Computed values

| formula | space group | case | functional | result |
|---|---|---|---|---|
| hexagonal SrIr2In9 | P6/mmm, hexagonal | - | DFT-r2SCAN | density of electronic states g(E) within roughly 0.4 eV on either side of the Fermi level 0.246 states/eV per atom |
| (100) tetragonal FrNa2SbS4 surface | I-42m, tetragonal | 11.0 Å film | r²SCAN+rVV10 | electron affinity (EA) 3.41 eV |